Calculated properties

According to r2SCAN ΔSCF, an In atom (with a share of the trapped electrons; neighbours O at 2.17, 2.17, 2.24, 2.27 and 2.33 Å; H at 2.38 Å; nearest metal In at 3.09 Å; 1.96 Å from the defect) at an O vacancy holding one H (charge -1; as H on metal; the missing O was bonded to 2 In and 2 Ga; nearest metals In at 1.6 Å, In at 2.0 Å, Ga at 2.2 Å, Ga at 3.0 Å and Ga at 3.3 Å) in amorphous indium gallium oxide with an atomic In:Ga ratio of 2:1 (remark: not checked against measurements; a learned potential made the glass; it may ionize in a larger cell; metals trap two of the electrons, and in HSE06 such forms are almost never as stable as charge +1; includes a lasting rearrangement of the glass; without the cell's charged background, about 0.2 eV higher per unit of positive charge) has an In 3d core-level shift (CLS) from the mean In binding energy in the pristine film of -0.44 eV.

At the PBEsol on r2SCAN geometries level, rhenium impurity atoms dissolved in Si2Zr [Cmcm] (chemical potentials bounded by the elemental phases or spontaneous vacancy formation, competing compounds not considered) (remark: not checked against measurements) shows an equilibrium interstitial diffusion activation energy Q in the Zr-rich limit, measured from its lowest-energy site of 3.52 eV and an equilibrium interstitial diffusion activation energy Q in the Si-rich limit, measured from its lowest-energy site of 3.52 eV.

At the PBE0-D3(BJ)/SMD//B3LYP-D4 level, the aqueous cleavage of the Sn-O bond of Sn(CH3)2(OH)-OSn(OH)2CH3 (a cluster model of a tin-oxo resist) by water (hydrolysis in pure H₂O, 3 explicit waters in addition to the reactants) (remark: this method missed its lab check; rough, as its top isn't a saddle; the metal has fewer neighbors than in many solids, so may react far more easily than its film; the metal may hold too few waters; ωB97M-V's barriers on metals are below measured ones; forms with a further bridge, which can be much lower, were left out) shows a free energy of activation ΔG_act (25 °C, max. rise from reactants or any prior minimum) of 18.7 kJ mol⁻¹ and a log10 of the per-bond transition state theory rate in s⁻¹ at 25 °C in pure H2O of 9.5.

According to HSE06 hybrid DFT, a germanium vacancy close to the interface between SiO2 and Si0.75Ge0.25(110) strained to the Si lattice constant (6.8 Å from interface 1 on the Si0.75Ge0.25 side, at a site with 1 Ge and 3 Si nearest neighbours) (remark: one site in one model) has a total spin magnetic moment (q = -1) of 1 μB, a shortest Si-Si distance across the vacancy in charge state -1 of 2.69 Å and a largest atomic Hirshfeld spin population, on Si, charge state -1 of 0.33 μB.

At the r2SCAN+rVV10//rev-vdW-DF2 level, the reaction TiBr4(g) + 6 SiH2I2(g) → TiSi2(s) + 4 SiBrI3(g) + 6 H2(g) (remark: this method missed its lab check, putting depositions too far uphill) shows an electronic reaction energy ΔE_r of 0.20 eV, a free energy change of the reaction at 200 °C, 1 bar of each gas of -1.01 eV, a free energy change of the reaction at 300 °C, 1 bar of each gas of -1.22 eV and a free energy change of the reaction at 400 °C, 1 bar of each gas of -1.45 eV.

According to rev-vdW-DF2 with HSE06 band edges, a K-for-Bi substitution (K_Bi) in paraguanajuatite (Bi2Se3) (μ_i = μ_i(pure element) for every species) (remark: not checked against measurements) has an energy of defect formation with the Fermi level at the gap centre of -0.36 eV and a most stable charge state with the Fermi level at midgap of -2 e.

At the ωB97M-V//r2SCAN+rVV10 with a CCSD(T) cluster correction level, the reaction P(SiH3)3(g) + Cl* → P(SiH3)2* + SiH3Cl(g) (exchange with a surface group; the two bonds swap partners) at a surface Ge atom on Cl-covered Ge(001)-2×1 (2.56 nm² cell) (remark: not checked against measurements) shows an energy of the separated products relative to the separated reactants of -0.83 eV and a reaction energy from separated reactants to adsorbed products, before desorption of -0.80 eV.

At the DD-PBE0 on HSE06 geometries level, the Zr–vacancy complex (Zr_La–V_O) in A-La2O3 (charge -2, spin 3/2, on the O site with 4 La at a mean 2.39 Å, about C3v symmetry, nucleus: Zr with 3 O at 2.06 Å, part of the defect, 3.42 Å from the atom with the most spin) (remark: hardly checked against measurements for such a metal; the isotropic part lacks core polarization) shows a ⁹¹Zr anisotropic hyperfine coupling constant b (A∥ = a + 2b) of -1.63 MHz.

According to LAK on r2SCAN geometries, a Zn atom (bonded to 4 O at 1.91 to 2.08 Å) (the lower in coupling of 2 such) in amorphous Ga-Zn oxide (Ga:Zn = 1:5) (defect-free, quenched sample 4) (remark: such values missed their lab check; a learned potential made the glass) has a nuclear quadrupole coupling constant C_Q of ⁶⁷Zn of 24.8 MHz.

At the r2SCAN+rVV10 level, trisilylamine adsorbed on hydroxylated wurtzite ZnO(0001), with 5.6 bridging OH per nm² (molecular adsorbate, areal density 0.92 nm⁻²) (remark: the slab has an unscreened polarization field; at best metastable, as a reacted form is lower in r2SCAN+rVV10; a bond of the surface opens) shows a net atoms-in-molecules (Bader) charge on the adsorbate of 0.36 e and a shift in the local vacuum level above the surface upon adsorption of 1.40 eV.

At the HSE06-D3(BJ)//r2SCAN+rVV10 level, the reaction GaCl3(N2H4)* + N2H4(g) → GaCl3(N2H4)2* at a top Ga atom (originally bonded to 3 O) on clean (010)-oriented β-Ga2O3 slab (1.37 nm² supercell) (remark: not checked against measurements; a state may be metastable; the surface is metastable, as it has a lower form) shows a reaction energy of the ligand uptake step of -1.16 eV.

According to PBEsol ΔSCF on HSE06 geometries, an O atom (bonded to 3 Hf at 2.01 to 2.07 Å; 2.4 Å from the defect's centre; 1.2 Å into the amorphous HfO2 from the SiO2/HfO2 interface nearest the channel's lower face) at interstitial H (charge -1; 0.3 Å into the amorphous HfO2 from the SiO2/HfO2 interface nearest the channel's lower face) in a stack of HfO2/SiO2 bilayer on (110) silicon (remark: atoms' shifts narrowly missed their lab check; one small model of the interface; includes this model's interface dipole) has an O 1s core-electron binding energy (CEBE) minus its mean inside the amorphous SiO2 on the channel's top face without the defect of -1.78 eV, an initial-state contribution to the O 1s core-level shift, referenced to the mean line in the defect-free amorphous SiO2 on the channel's upper face of -0.80 eV and a final-state part of the O 1s CLS referenced to the defect-free amorphous SiO2 mean line on the channel's upper face of -0.98 eV.

At the harmonic transition-state theory on RPBE//rev-vdW-DF2 level, the surface reaction HCOOH_ads → CHOH_ads + O_ads on Ru(0001) with 5.9 × 10¹⁴ cm⁻² of preadsorbed O (supercell area of 1.02 nm²) (remark: the barrier may be too high, as the path starts above the reactants' lowest state) shows a log10 k_fwd (s⁻¹) at 200 °C of -3.7, a log10 k_fwd (s⁻¹) at 300 °C of -0.9, a log10 k_fwd (s⁻¹) at 400 °C of 1.0 and a log10 of the reverse rate coefficient in s⁻¹ per surface site at 300 °C, for unit coverages of the reacting species of 6.3.

According to r2SCAN on r2SCAN+rVV10 geometries, an O atom (bonded to O, and to Ga and In of the surface) of intact adsorbed O2 on bare (110) face of In0.5Ga0.5As (areal coverage of 0.69 per square nanometer) (remark: the alloy is an ordered stand-in; a bond of the surface opens; less sure, as electrons probably drifted into a level that the hole pulls down) has a Bader charge of O with the core hole (hole charge included) of -0.51 e and an increase in the adsorbate's Bader electron population with the core hole (an overestimate of the charge transfer) of 0.67.

At the r2SCAN+rVV10 level, zinc-blende-type ZnO alloyed with Li and Sc at cation fractions of 16.7% and 16.7%, respectively (stress-free, Zn32Li8Sc8O48 SQS supercell, one configuration) (remark: not checked against measurements) shows an energy difference from the wurtzite phase, E − E_wurtzite of 24.2 meV per formula unit.

According to r2SCAN + T-matrix, a Pb-for-Ge substitution (Pb_Ge) in zinc blende GeSi (ordered structure, neutral charge state) (remark: not checked against measurements; the real, disordered material conducts heat much less well) has a lowest phonon scattering resonance frequency (sharp or broad) from phase-shift analysis of 1.9 THz.